According to r2SCAN+rVV10, layered hexagonal (held flat) Al0.75Sc0.25N with O on 6.25% of the anion sites and compensating vacancies on 2.08% of the cation sites (clamped to the wurtzite phase's (0001) plane at -1% biaxial strain, one quasi-random Al35Sc12N45O3 cell) has a volume per cation site of 19.89 Å³, a c/a ratio of 1.417 and a mean in-plane stress (positive if tensile) of -32.7 GPa.
At the rev-vdW-DF2 level, Si(CH3)3(OH)(a) → Si(CH3)2(OH)(a) + CH3(a) on the tungsten (110) surface (remark: this method missed its lab check) shows an activation barrier from the adsorbed reactant of 0.82 eV and an energy of the transition state relative to the gas-phase reactant of -0.24 eV.
At the r2SCAN+rVV10//rev-vdW-DF2 level, the decomposition of RhCl2* to RhCl* + Cl* over Al/Rh-terminated RhAl(110) in the presence of coadsorbed Al(CH3) (6.9 nm⁻²) (surface cell area 1.01 nm²) (remark: this method puts whole depositions too far uphill; an adsorbed state may be short-lived; only a state on top of the layer, and a chemisorbed one may have been missed; the layer rearranges into a higher form than its reference, and a lower one may exist) shows a reaction energy (each species adsorbed separately) of -4.66 eV.
At the DD-PBE0 on HSE06 geometries level, Ag on Zn's site next to S on O's site in wurtzite ZnO [P63mc] (charge 0, spin 1/2, about C3v symmetry, nucleus: Zn with 4 O at 1.95 to 2.01 Å, 2.95 Å from the atom with the most spin, mean of 3 alike) (remark: the isotropic part lacks core polarization) shows an isotropic ⁶⁷Zn hyperfine coupling a of -3.33 MHz and an axial ⁶⁷Zn hyperfine coupling b (A∥ = a + 2b) of 0.25 MHz.
At the GGA-PBEsol level, the band of the C-H stretch of CH2 bonded to C and N (the higher in wavenumber of 2 such; one mode per cell) at the reacting site before the step O-Hf(NEtMe)(OH)2* + H2O → O-Hf(OH)3* + HNEtMe (earlier: Hf(NEtMe)4 binds at O-H and loses NEtMe as HNEtMe, then H2O replaces the grafted group's NEtMe with OH, releasing HNEtMe (twice)) on α-cristobalite SiO2(101) surface with 4.9 single silanol groups per nm² (cell area 1.6 nm²) (remark: not checked against measurements; rough, from few k-points) shows an infrared intensity (per cell, summed over both in-plane directions) of 11 km/mol.
According to TASK on r2SCAN+rVV10 geometries, 2H-WSe2 (P63/mmc) with Os on 4.17% of the W sites (6.7×10²⁰ cm⁻³) (bulk layered crystal, periodic array of neutral dopants, at the undoped r2SCAN+rVV10 lattice, site symmetry mm2, no spin-orbit coupling) (remark: not checked against measurements) has a band velocity relative to the undoped band's (corrected for the array's band folding, conduction band, at the level that one electron per dopant would reach) of 1.02, a spectral weight kept by the unfolded band (conduction band, at the level that one electron per dopant would reach) of 64 %, a share of the band on Os (conduction band, at the level that one electron per dopant would reach) of 4.4 % and a share of the band on the replaced atom before doping (conduction band, at the level that one electron per dopant would reach) of 3.2 %.
According to HSE06, Li on Zn's site next to interstitial F in InGaZnO4 [P2/m] (with its cations ordered, net spin 1 μB at charge -1 and 0 μB at charge -2) (remark: the pair isn't bound at some charges) has a transition level above valence band (-1/-2) of 1.53 eV and a transition level below conduction band (-1/-2) of 1.49 eV.
At the r2SCAN+rVV10//rev-vdW-DF2 level, the SiHCl2–H bond-breaking step SiH2Cl2* → SiHCl2* + H* on Si-terminated NbSi2(10-12) with 7.8 CH3O nm⁻² preadsorbed (surface cell area 1.53 nm²) (remark: the same calculation in rev-vdW-DF2 missed its lab check on clean surfaces' barriers; the surface itself rearranges; the saddle has no imaginary mode on a rigid slab; the layer rearranges into a higher form than its reference, and a lower one may exist) shows a reverse activation barrier from the separately adsorbed products of 0.79 eV.
According to r²SCAN, an O atom (bonded to 1 In and 2 Ga; 2.51 Å from the defect) at an O vacancy holding two H (charge 0; as two H on metals; the missing O was bonded to 2 Ga and 1 Zn; nearest metals Ga at 1.8 Å, Ga at 2.4 Å, Zn at 2.6 Å, Ga at 3.0 Å and Ga at 3.6 Å) in amorphous oxide with a metal composition of In:Ga:Zn = 1:4:1 (remark: not checked against measurements; a learned potential made the glass; includes a lasting rearrangement of the glass; with the core hole its sign may differ) has an initial-state O 1s binding-energy shift (relative to its element's mean in the defect-free film) of 0.46 eV and an initial-state O 1s binding-energy shift (relative to the same atom without the defect) of 0.56 eV.
At the r2SCAN ΔSCF on r2SCAN+rVV10 geometries level, a Mo atom (bonded to 5 Cl, and to O of the surface) of intact adsorbed MoCl5 on amorphous Al2O3 with a surface OH density of 7.2 nm⁻² (surface concentration Γ = 0.90 nm⁻²) (remark: not checked against measurements; one small patch, and a learned potential made the glass; the surface is metastable, as it has a lower form; about the mean of a spin-split line; less sure for a transition metal in a compound) shows an initial-state part of the Mo 3d5/2 shift (relative to Mo bonded to 6 C in gaseous hexacarbonylmolybdenum) of 3.52 eV.
According to r2SCAN+rVV10, CO2(ads) on clean Pd(111) (undissociated, 0.95 molecules/nm²) has a shortest nonbonded distance from adsorbate O to surface Pd of 2.96 Å and a largest change in C-O bond length on adsorption of 0.002 Å.
According to DD-RSH-CAM, Cu on Ta's site in ferroelectric LiTaO3 [R3c] (remark: less sure for a partly filled d or f shell; this method missed its lab check) has a transition level above valence band (+2/-2) of 2.38 eV, a transition level below conduction band (+2/-2) of 4.16 eV, a transition level above valence band (-2/-3) of 2.59 eV and a transition level below conduction band (-2/-3) of 3.95 eV.
According to DD-PBE0 on HSE06 geometries, a W-for-Hf substitution in HfO2 [Pca2_1] (charge -3, spin 1/2, about C1 symmetry, nucleus: Hf with 7 O at 2.05 to 2.25 Å, 3.62 Å from the atom with the most spin) (remark: hardly checked against measurements for such a metal; the electron may be partly the host's own; the isotropic part lacks core polarization) has an isotropic ¹⁷⁷Hf hyperfine coupling a of 10.5 MHz and an axial ¹⁷⁷Hf hyperfine coupling b (A∥ = a + 2b) of 0.36 MHz.
According to r²SCAN, an O atom (bonded to 3 In; 3.42 Å from the defect) at interstitial H (charge +1; as a hydroxyl; nearest metals Zn at 2.5 Å, In at 2.6 Å, In at 2.6 Å, In at 3.3 Å and Zn at 3.4 Å) in amorphous oxide with a metal composition of In:Ga:Zn = 4:1:1 (remark: such values missed their lab check; a learned potential made the glass) has a quadrupole coupling C_Q of ¹⁷O of 3.76 MHz and a field-gradient asymmetry η of 0.51.
According to HSE06 ΔSCF on r2SCAN geometries, an O atom (neighbours Zn at 1.97 Å (which has 4 O), In at 2.18 Å (5 O), In at 2.20 Å (6 O), In at 2.25 Å (6 O)) in amorphous oxide with a metal composition of In:Ga:Zn = 5:1:3 (quenched, defect-free, sample ID 5) (remark: not checked against measurements; a learned potential made the glass) has a core-level O 1s binding-energy shift (relative to its element's mean in the defect-free film) of -0.19 eV.
According to HSE06, Ga on Zr's site in monoclinic ZrO2 [P21/c] (charge -1) has a stretching force constant between Ga and O (the 2nd nearest O) of 2.8 eV/Å².
According to r²SCAN, cerium-doped GeO2 in the rutile (P42/mnm) structure (Ce on 6.25% of Ge sites, 2.2×10²¹ Ce atoms per cm³) (neutral dopants in periodic images, cell of undoped host at r2SCAN, D_2h, no SOC) (remark: not checked against measurements; another form is close in energy, and other methods may prefer it) has a band velocity relative to the undoped band's (corrected for the array's band folding, conduction band, at the level that one electron per dopant would reach) of 1.01, a spectral weight kept by the unfolded band (conduction band, at the level that one electron per dopant would reach) of 79 %, a share of the band on Ce (conduction band, at the level that one electron per dopant would reach) of 2.6 % and a share of the band on the replaced atom before doping (conduction band, at the level that one electron per dopant would reach) of 3.3 %.
At the PBEsol on r2SCAN geometries level, hafnium impurity atoms dissolved in ZrSi2 [Cmcm] (element-rich limits at μ_i = μ_i(pure element) or where a vacancy formation energy reaches zero, other compounds neglected) (remark: the same calculation in r2SCAN missed its lab check) shows an equilibrium activation energy of diffusion by Zr vacancies, from its most stable site (Zr-rich) of 9.10 eV and an equilibrium activation energy of diffusion by Zr vacancies, from its most stable site (Si-rich) of 6.79 eV.
According to HSE06, a Ti-for-Si substitution next to an Al-for-Si substitution in beta-Si3N4 (charge 0, spin 1/2, about C1 symmetry, nucleus: Si with 4 N at 1.72 to 1.77 Å, 1.77 Å from the atom with the most spin, the lower in isotropic coupling's size of 2 such) has a net spin on the atom (in its Voronoi cell) of 0.001 electrons, a net s spin on the atom (in its PAW sphere) of -0.003 electrons, a net p spin on the atom (in its PAW sphere) of -0.007 electrons and a net d spin on the atom (in its PAW sphere) of 0.005 electrons.
At the LAK on r2SCAN geometries level, an O atom (bonded to 3 Ga; 2.68 Å from the defect) at an O vacancy (charge 0; the missing O was bonded to 1 In and 2 Ga; nearest metals Ga at 1.4 Å, In at 1.9 Å, Ga at 2.2 Å, In at 3.6 Å and Ga at 3.7 Å) in a-InGaO (In:Ga = 1:1) (remark: such values missed their lab check; a learned potential made the glass; the sign means little, as η is near 1) shows a quadrupole coupling C_Q of ¹⁷O of -4.93 MHz.
According to collision-limit rate theory on r2SCAN-D4//ωB97X-D3(BJ), the gas-phase redistribution reaction BH(CH3)2 + BH3 → 2 BH2CH3 (remark: not checked against measurements; no saddle was found, and the real rate may be far lower; the pair may be trapped as a complex) has a log10 of an upper bound on the rate constant in cm³ molecule⁻¹ s⁻¹ (100 °C, high-pressure limit) of -9.2, a log10 of an upper bound on the rate constant in cm³ molecule⁻¹ s⁻¹ (200 °C, high-pressure limit) of -9.2, a log10 of an upper bound on the rate constant in cm³ molecule⁻¹ s⁻¹ (300 °C, high-pressure limit) of -9.1 and a log10 of an upper bound on the rate constant in cm³ molecule⁻¹ s⁻¹ (400 °C, high-pressure limit) of -9.1.
At the r2SCAN ΔSCF on HSE06 geometries level, a Zn atom (bonded to 4 O at 1.91 to 2.07 Å; 2.3 Å from the defect's centre; 1.5 Å into the amorphous HfO2 from the interface) at an O vacancy (charge +2; 3.1 Å into the amorphous HfO2 from the interface) in a stack of a-HfO2/a-InGaZn4O7 stack (remark: atoms' shifts narrowly missed their lab check; one small model of the interface; includes a wider rearrangement of the stack) shows a core-level Zn 2p binding-energy shift (relative to the same atom without the defect) of 0.43 eV.
At the RPBE on r2SCAN geometries level, the Ti interstitial in TaN [P-62m] (remark: not checked against measurements; may not be converged with the cell's size) shows a solution energy (against bulk Ti) of 8.08 eV.
According to r²SCAN, a Zn atom (bonded to 4 O; to 5 O without the defect; 3.49 Å from the defect) at interstitial H (charge -1; as a hydroxyl; nearest metals In at 2.6 Å, In at 2.6 Å, In at 2.7 Å, In at 2.8 Å and In at 3.1 Å) in amorphous oxide with a metal composition of In:Ga:Zn = 10:1:1 (remark: not checked against measurements; a learned potential made the glass; it may ionize in a larger cell; metals trap two of the electrons, and in HSE06 such forms are almost never as stable as charge +1; without the cell's charged background, about 0.2 eV higher per unit of positive charge; with the core hole its sign may differ) has an initial-state Zn 1s binding-energy shift (relative to its element's mean in the defect-free film) of -0.17 eV and an initial-state Zn 1s binding-energy shift (relative to the same atom without the defect) of 0.19 eV.
At the r²SCAN level, an In atom (bonded to 4 O; to 5 O without the defect; 3.40 Å from the defect) at an O vacancy (charge 0; the missing O was bonded to 1 In, 1 Ga and 1 Zn; nearest metals In at 1.3 Å, Ga at 1.7 Å, Zn at 3.2 Å, In at 3.4 Å and Zn at 3.5 Å) in amorphous In-Ga-Zn oxide (In:Ga:Zn = 1:2:1) (remark: such values missed their lab check, which had only other elements; a learned potential made the glass; includes a lasting rearrangement of the glass) shows a quadrupole coupling C_Q of ¹¹⁵In of -210 MHz and a field-gradient asymmetry η of 0.86.
According to ωB97M-V//r2SCAN+rVV10, MeOH adsorbed on bare zinc-blende ZnS(110) (undissociated, 0.82 molecules/nm²) (remark: the same calculation in r2SCAN+rVV10 missed its lab check) has an adsorption energy (negative if bound) of -1.02 eV.
According to r2SCAN molecular dynamics, the recoil ejection of H from the surface of H-terminated Si(110) (one H per surface Si) after addition of 3.2 HCl per nm² (single trajectory, H bonded to 1 surface Si atom and 0.97 Å lower than the highest atom, given 4.168 eV of kinetic energy along the outward normal, 1.25 nm² supercell, T = 0 K) has a greatest force pulling the H back of 3.00 eV/Å, a rise of the H at the greatest force of 1.15 Å, an angle of its flight from the normal (as the H comes clear) of 40 degrees, a kinetic energy of its lateral motion (as the H comes clear) of 0.10 eV, a kinetic energy of the slab (as the H comes clear) of 0.10 eV and a largest displacement in the slab (as the H comes clear) of 0.22 Å.
According to rev-vdW-DF2, the Al(CH3)3* → Al(CH3)2* + CH3* elementary step on molybdenum (110) with 2.3 acac ligands per square nanometre (1.75 nm² cell, acac: acetylacetonate) (remark: this method missed its lab check on clean surfaces' barriers; the layer has a lower arrangement that the search missed) has an activation barrier from the adsorbed reactant of 0.20 eV and an energy of the transition state relative to the gas-phase reactant of -0.91 eV.
At the HSE06 level, a Zn-for-Ge substitution in tetragonal GeO2 (charge 0, spin 1, about Cs symmetry, nucleus: O with 2 Ge at 1.82 to 1.87 Å and 1 Zn at 1.94 Å, 2.52 Å from the atom with the most spin) shows a net p spin on the atom (in its PAW sphere) of 0.127 electrons.
At the r²SCAN level, an O atom (bonded to 3 Ga; 1.66 Å from the defect) at an O vacancy with two H 4.0 and 5.8 Å away (charge +2; as one H on metal and a hydroxyl; the missing O was bonded to 3 Ga; the metals nearest to the vacant site are Ga at 2.1 Å, Ga at 2.2 Å, Ga at 2.6 Å, Ga at 2.8 Å and Ga at 3.0 Å) in a-InGaO (In:Ga = 1:5) (remark: such values missed their lab check; a learned potential made the glass; includes a lasting rearrangement of the glass) shows a quadrupole coupling C_Q of ¹⁷O of -3.65 MHz and a field-gradient asymmetry η of 0.79.
According to r2SCAN ΔSCF on HSE06 geometries, an added F atom (bonded to 1 Ge at 1.75 Å; 0.3 Å into the Ge from the interface) at a Ge dangling bond (backed by three Ge) with added F (charge 0; 0.7 Å into the Ge from the interface) in a stack of GeO2/Ge(001) structure after nitridation (remark: atoms' shifts narrowly missed their lab check; one small model of the interface) has a core-level F 1s binding energy (from the valence band maximum of Ge, calibrated to one measured line) of 684.19 eV.
At the HSE06 on r2SCAN+rVV10 geometries level, polar orthorhombic (Pca21) Hf0.5Zr0.5O2 with Al on 6.25% of the cation sites, Gd on 6.25% of the cation sites and compensating vacancies on 3.12% of the O sites (stress-free, one quasi-random Hf14Zr14Al2Gd2O62 cell, uniform polarization reversal with oxygen crossing the cation planes, through Pbcm) (remark: 4f levels left out) shows a theoretical band gap (at the transition state) of 4.67 eV.